Mo self-diffusion along the coincidence interface of Mo(110) with N-terminated TiN(111), matched at 14:13 surface cells, rotated by 0.8°, TiN strained by 0.2% and -2.7% by r2SCAN meta-GGA (remark: this method missed its lab check; an idealized interface; may depend on the cell's width) -> VFE of Mo 1.34 eV, Mo self-interstitial formation energy 3.19 eV
zinc-blende boron nitride, carbon-for-boron substitution, net spin 1 μB at charge 0 and 0 μB at charge -1 by HISS (remark: one charge is never the lowest (negative U); such values missed their lab check) -> vertical optical ionization energy, electron to the conduction band, initial charge state -1 4.66 eV, vertical emission energy for radiative capture of a hole by the defect in charge state -1 1.99 eV
amorphous indium gallium zinc oxide with an atomic ratio of In:Ga:Zn = 10:1:1, O atom (bonded to 2 In and 1 Zn; 3.41 Å from the defect) at interstitial H (charge +1; as a hydroxyl; nearest metals In at 2.6 Å, Ga at 2.7 Å, In at 2.7 Å, In at 3.3 Å and In at 3.4 Å) by r2SCAN meta-GGA (remark: not checked against measurements; a learned potential made the glass; includes a lasting rearrangement of the glass; without the cell's charged background, about 0.2 eV higher per unit of positive charge; with the core hole its sign may differ) -> O 1s BE shift (initial state only) vs. mean O BE of the defect-free film -0.35 eV, O 1s binding energy shift in the initial-state approximation, relative to the same atom without the defect -0.10 eV
second transition state in the aqueous cleavage of the Si-O bond of Si(CH3)F2-OSiH3 (a cluster model of a low-k organosilicate) by water, 3 further explicit waters, in pure water, associative path; at this point: Si-O breaks and 3 H transfers by ωB97M-V/SMD//B3LYP-D4 -> Si(central)–O(leaving) Wiberg index 0.49, IAO partial charge of the central Si 1.86 e, IAO atomic charge on the departing O atom -1.00 e
[Zr(C₆H₅O₇)(H₂O)₅]⁺ in aqueous solution, square antiprismatic, singlet, ligand bound by 1 alcohol O and 2 carboxyl O, protonated at carboxyl O; ligand, in any protonation state: citrate by B3LYP-D4/C-PCM with no outer waters -> highest harmonic vibrational frequency 3824 cm⁻¹
gas-phase silylation MoH2Cp2 + SiHCl3 → MoH(SiCl3)Cp2 + H2 by ωB97M-V//ωB97X-D3(BJ) -> Eckart transmission coefficient for the highest-energy transition state at 100 °C 1.1, Eckart transmission coefficient for the highest-energy transition state at 200 °C 1.1, Eckart transmission coefficient for the highest-energy transition state at 300 °C 1.1, Eckart transmission coefficient for the highest-energy transition state at 400 °C 1
AlN (aluminum nitride) (P6₃mc), decohesion at a (10-10) layer of interstitial nickel atoms, wurtzite structure, 1.62 Ni per nm² or 1 per 4 primitive cells of the plane, neutral cell, cut between atomic planes 1.79 Å apart, with Al and N outermost on both sides, with Ni in the crystal before cleaving by r2SCAN meta-GGA -> QTAIM atomic charge q(Ni) -0.40 e, shortest nickel-nitrogen distance 1.94 Å, out-of-plane expansion at the sheet 0.09 Å
the gas-phase dissociative electron attachment e⁻ + SiCl3(NEt2) → SiCl2(NEt2)⁻ + Cl by CCSD(T)//ωB97X-D3(BJ) (remark: not checked against measurements) -> thermochemical threshold at 0 K 2.45 eV
Y at the Σ19 (116)[1-10] symmetric tilt grain boundary in bcc Mo, one solute atom per 0.61 nm² by DFT (PBEsol) (remark: the same calculation in r2SCAN missed its lab check) -> energy change on moving the solute from a substitutional site in bulk Mo to the most stable segregation site -2.64 eV
GaN (gallium nitride) (P6₃mc), Cu_Ga at a c-type screw threading dislocation, Burgers vector [0001], line along [0001], lowest core structure found, one defect per 10.4 Å of line by r2SCAN meta-GGA -> nearest-neighbor distance of Cu at the dislocation core, charge state +1 1.84 Å, net atomic charge of Cu at the dislocation core from Löwdin population analysis, charge state +1 0.96 e, Hirshfeld μ(Cu), core site, charge state +1 0.04 Bohr magnetons, core-centre distance of the minimum-energy site, charge +1 1.2 Å, excess Voronoi cell volume in the defect-free core at its preferred segregation site (charge state +1) 9.0 %
an extra Ta atom in amorphous Al2O3, Fermi level at mid-gap by DD-PBE0 on r2SCAN geometries (remark: not checked against measurements; a learned potential made the glass; a higher charge may be more stable) -> energetically favoured charge state 4 e
Hf(NH₂)I₃* → Hf(NH₂)I₂* + I* on Hf/N-terminated HfN(100) by harmonic transition-state theory on r2SCAN+rVV10//rev-vdW-DF2 (remark: the same calculation in rev-vdW-DF2 missed its lab check on barriers) -> log₁₀ of the forward rate constant k_f (s⁻¹) at 200 °C 7.1, log₁₀ of the forward rate constant k_f (s⁻¹) at 300 °C 8.1, log₁₀ of the forward rate constant k_f (s⁻¹) at 400 °C 8.8, 300 °C reverse rate constant per site at unit coverages, log10(k/s⁻¹) 11.2